Computed values

At the HSE06-D3(BJ)//r²SCAN+rVV10 level, bis(cyclopentadienyl)dihydridomolybdenum adsorbed on a full inhibitor layer of bis(dimethylamino)dimethylsilane (bound by SiMe2(NMe2)2 + H* → SiC4H12N* + C2H7N; 1.8 per nm²), less one molecule per cell, on amorphous Al<sub>2</sub>O<sub>3</sub> with 7.2 OH per 100 Å² of surface (slab cell with a surface area of 1.11 nm²) (remark: not checked against measurements; one patch of a glass that a learned potential made; the slab has a lower form) shows a molecular adsorption energy (negative if bound) of -1.25 eV. According to rev-vdW-DF2//r²SCAN+rVV10, bis(cyclopentadienyl)ruthenium adsorbed on a full inhibitor layer of butanal (bound by butanal → C4H7O* + ½ H2; 3.8 per nm²) on clean Ru(0001) (slab cell with a surface area of 1.57 nm²) (remark: not checked against measurements) has a molecular adsorption energy (negative if bound) of -0.61 eV.